r2SCAN run on Zr2ReAl3 [No. 194] finished: average energy of a set of vacancies = 2.74 eV
r2SCAN run on ordered HfGa0.5Al0.5 [No. 109] finished: average energy of a set of vacancies = 2.57 eV
r2SCAN run on Dy4IrAl [No. 216] finished: average energy of a set of vacancies = 1.56 eV
r2SCAN run on Re3MnIr4 [Pmm2] finished: average energy of a set of vacancies = 2.73 eV